CaCuP [P63/mmc, no. 194] by r2SCAN => average on-site force constant of Ca 79 N/m, average on-site force constant of Cu 99 N/m, average on-site force constant of P 132 N/m
Mn2GaCr3Se8 [R-3m, no. 166] by r2SCAN => average on-site force constant of Mn 103 N/m, average on-site force constant of Ga 90 N/m, average on-site force constant of Cr 165 N/m, average on-site force constant of Se 126 N/m
Mg3TeSe2 [Cc, no. 9] by r2SCAN+rVV10 => average on-site force constant of Mg 92 N/m, average on-site force constant of Te 102 N/m, average on-site force constant of Se 108 N/m
BiSeCl (bismuth selenochloride) [Pnma, no. 62] by r2SCAN+rVV10 => average on-site force constant of Bi 97 N/m, average on-site force constant of Se 107 N/m, average on-site force constant of Cl 49 N/m
Ba2SrFe2O6 [I4/mmm, no. 139] by r2SCAN+U => average on-site force constant of Ba 118 N/m, average on-site force constant of Sr 130 N/m, average on-site force constant of Fe 250 N/m, average on-site force constant of O 135 N/m
ordered Cd0.25Zn0.75Te [P-43m, no. 215] by r2SCAN+rVV10 => average on-site force constant of Cd 90 N/m, average on-site force constant of Zn 82 N/m, average on-site force constant of Te 120 N/m
MgGeF6 [R-3] by r2SCAN => average on-site force constant of Mg 182 N/m, average on-site force constant of Ge 618 N/m, average on-site force constant of F 171 N/m
C5H10N2O [Cc, no. 9] by r2SCAN+rVV10 => average on-site force constant of C 821 N/m, average on-site force constant of H 224 N/m, average on-site force constant of O 492 N/m, average on-site force constant of N 732 N/m
TlHg5Cl11 [C2/m, no. 12] by r2SCAN+rVV10 => average on-site force constant of Tl 14 N/m, average on-site force constant of Hg 137 N/m, average on-site force constant of Cl 75 N/m
Na2AuSb [Cmcm, no. 63] by r2SCAN+rVV10 => average on-site force constant of Na 27 N/m, average on-site force constant of Au 82 N/m, average on-site force constant of Sb 105 N/m
CeCr(BO3)2 [R-3] by r2SCAN+U => average on-site force constant of Ce 161 N/m, average on-site force constant of Cr 372 N/m, average on-site force constant of B 613 N/m, average on-site force constant of O 329 N/m
Ba5(PO4)3Br [P63/m] by r2SCAN => average on-site force constant of Ba 100 N/m, average on-site force constant of P 981 N/m, average on-site force constant of O 298 N/m, average on-site force constant of Br 63 N/m
Ag7ZnF12 [R-3] by r2SCAN => average on-site force constant of Ag 120 N/m, average on-site force constant of Zn 168 N/m, average on-site force constant of F 65 N/m
La2Cl5 [P21/m, no. 11] by r2SCAN+rVV10 => average on-site force constant of La 128 N/m, average on-site force constant of Cl 64 N/m
RuBi4I2 [I4/m, no. 87] by r2SCAN+rVV10 => average on-site force constant of Ru 234 N/m, average on-site force constant of Bi 102 N/m, average on-site force constant of I 33 N/m
Ag2SiS3 [P21/c, no. 14] by r2SCAN => average on-site force constant of Ag 41 N/m, average on-site force constant of Si 295 N/m, average on-site force constant of S 154 N/m
H9Si3N [P-1, no. 2] by r2SCAN+rVV10 => average on-site force constant of N 447 N/m, average on-site force constant of H 118 N/m, average on-site force constant of Si 501 N/m
Na6Mg(SO4)4 [P21/c, no. 14] by r2SCAN => average on-site force constant of Na 51 N/m, average on-site force constant of Mg 152 N/m, average on-site force constant of S 1270 N/m, average on-site force constant of O 366 N/m
CaCuIrO5 [P1] by r2SCAN => average on-site force constant of Ca 102 N/m, average on-site force constant of Cu 193 N/m, average on-site force constant of Ir 639 N/m, average on-site force constant of O 204 N/m
ordered CuIn0.5Al0.5S2 [I-42m, no. 121] by r2SCAN => average on-site force constant of Cu 59 N/m, average on-site force constant of In 155 N/m, average on-site force constant of Al 196 N/m, average on-site force constant of S 159 N/m
Tb3FeAlS7 [P63, no. 173] by r2SCAN => average on-site force constant of Tb 117 N/m, average on-site force constant of Fe 71 N/m, average on-site force constant of Al 221 N/m, average on-site force constant of S 126 N/m
MgZn2Se3 [Cc, no. 9] by r2SCAN => average on-site force constant of Mg 101 N/m, average on-site force constant of Zn 96 N/m, average on-site force constant of Se 129 N/m
BaIn(BF4)F2 [P1] by r2SCAN+rVV10 => average on-site force constant of Ba 101 N/m, average on-site force constant of In 67 N/m, average on-site force constant of B 589 N/m, average on-site force constant of F 166 N/m
LiMnFeO4 [Imma, no. 74] by r2SCAN+U => average on-site force constant of Li 67 N/m, average on-site force constant of Mn 443 N/m, average on-site force constant of Fe 254 N/m, average on-site force constant of O 217 N/m
CaTiO3 (calcium titanate) [P21/c, no. 14] by r2SCAN => average on-site force constant of Ca 135 N/m, average on-site force constant of Ti 469 N/m, average on-site force constant of O 208 N/m
FeCH3PO3·H2O [P21] by r2SCAN+rVV10 => average on-site force constant of Fe 169 N/m, average on-site force constant of H 243 N/m, average on-site force constant of C 777 N/m, average on-site force constant of P 936 N/m, average on-site force constant of O 389 N/m
W6PCl17 [C2, no. 5] by r2SCAN+U+rVV10 => average on-site force constant of W 270 N/m, average on-site force constant of P 237 N/m, average on-site force constant of Cl 112 N/m
chalcopyrite ZnGeSb2 by r2SCAN+rVV10 => average on-site force constant of Zn 99 N/m, average on-site force constant of Ge 154 N/m, average on-site force constant of Sb 147 N/m
LiMoRuGa [F-43m, no. 216] by r2SCAN => average on-site force constant of Li 79 N/m, average on-site force constant of Mo 234 N/m, average on-site force constant of Ru 229 N/m, average on-site force constant of Ga 143 N/m
RbLiMoO4 (rubidium lithium molybdate) [Cc, no. 9] by r2SCAN => average on-site force constant of Rb 31 N/m, average on-site force constant of Li 82 N/m, average on-site force constant of Mo 1005 N/m, average on-site force constant of O 257 N/m
Cs2TiGe3O9 [P63/m, no. 176] by r2SCAN => average on-site force constant of Cs 42 N/m, average on-site force constant of Ti 319 N/m, average on-site force constant of Ge 577 N/m, average on-site force constant of O 255 N/m
Ba3BP3O12 [Ibca, no. 73] by r2SCAN => average on-site force constant of Ba 91 N/m, average on-site force constant of B 522 N/m, average on-site force constant of P 1025 N/m, average on-site force constant of O 356 N/m